Y$_2$PbO (P4/nmm, no. 129) | r²SCAN | bulk modulus: 83 GPa
calcium ferrite (CaFe$_2$O$_4$) | r²SCAN | shear modulus: 92 GPa | Young's modulus: 235 GPa
ZnFeTi(PO4)3 (R3c) | r2SCAN+U | net moment: 0.00 μB/atom
RbSbSe$_2$ (P$\bar{1}$, no. 2), neutral vacancy on the selenium sublattice (V$_{\mathrm{Se}}$) | r2SCAN+rVV10 | change of the net moment by a vacancy: 0.00 μB
Sc3GaN (Pm-3m) | r²SCAN | density: 4.35 g/cm³ | cohesive energy: 5.23 eV/atom | states at Fermi level: 0.436 per eV per atom
Ta$_2$Se (P4/nmm, no. 129) | r2SCAN+D4 | energy of formation: -0.54 eV/atom
Zn$_2$Si$_2$AsP$_3$ (C2, no. 5) | HSE06 | calculated band gap: 1.91 eV
Sr2Ta2O7 (Cmcm) | the study of doping limits (r2SCAN, against HSE06's band edges) | n-type doping limit below the conduction-band bottom: -0.16 eV | p-type doping limit above the valence-band top: 1.61 eV